Compound  System  Method  Remark  Activation barrier (from the adsorbed state) [eV]  Transition-state energy (relative to the separated reactants) [eV]  Reverse barrier [eV]  Overall barrier (largest rise from any state to a later one) [eV]
otherwise Cl-covered Ge(001)-2×1  reaction SiCl4(g) → SiCl3* + Cl* (dissociative adsorption) at the two atoms of one dimer (bare Ge and bare Ge), 2.56 nm² cell  HSE06-D3(BJ)//r2SCAN+rVV10  r2SCAN+rVV10 missed its lab check on barriers  0.88  0.12  1.64  0.88